DFT results

With r2SCAN, we obtain for Li substituting for W in amorphous W50Si20N30 (mean across local environments, one per site) (remark: a learned potential made the glass) a Bader charge of Li of 0.86 e, a Bader volume of Li of 2.9 Å³, a magnetic moment of Li of 0 μB and a distance from Li to its nearest atom of 1.95 Å.